Calculated properties

amorphous InGaZnO4 (cooled at 3 K/ps), In atom (neighbours O at 2.12, 2.17, 2.20, 2.22, 2.23 and 2.29 Å; nearest metal Ga at 3.03 Å; 4.52 Å from the defect) at an O vacancy with one H 2.8 Å away (charge 0; as H on metal; the missing O was bonded to 1 Ga and 3 Zn; the metals nearest to the vacant site are Zn at 1.9 Å, In at 2.2 Å, Zn at 2.6 Å, Zn at 2.7 Å and Zn at 3.1 Å) by DFT (r2SCAN) (remark: not checked against measurements; a learned potential made the glass; it may ionize in a larger cell; this method's Ga and In couplings were 30 to 70% too small in two measured radicals; the isotropic part lacks core polarization; this form is never the stable one in HSE06) → isotropic ¹¹⁵In hyperfine coupling 128 MHz, principal ¹¹⁵In hyperfine value (smallest in size) 127 MHz, principal ¹¹⁵In hyperfine value (middle in size) 128 MHz, principal ¹¹⁵In hyperfine value (largest in size) 129 MHz